Simulation summary

Task: estimate the RPBE result for Pt2Ni2As5(0001) surface [P-6m2].
Answer: hydrogen adsorption energy calculated with the RPBE functional 0.02 eV

Q: What does RPBE give for the (11-20) surface of Ni2TiGe [P63/mmc]?
A: The hydrogen adsorption energy calculated with the RPBE functional is -0.70 eV, the ΔE_ads(OH) at the RPBE level is -1.00 eV and the ΔE_H* − ΔE_OH* from RPBE is 0.29 eV.

Task: estimate the RPBE result for full-Heusler Ga2IrLi(110) surface.
Answer: hydrogen adsorption energy calculated with the RPBE functional -0.20 eV

Q: What does RPBE give for the (0001) surface of Pd2Pt4Te11 [P-3m1] (slab: large)?
A: The hydrogen adsorption energy calculated with the RPBE functional is 0.01 eV, the ΔE_ads(OOH) at the RPBE level is 4.22 eV and the ΔE_H* − ΔE_OOH* from RPBE is -4.21 eV.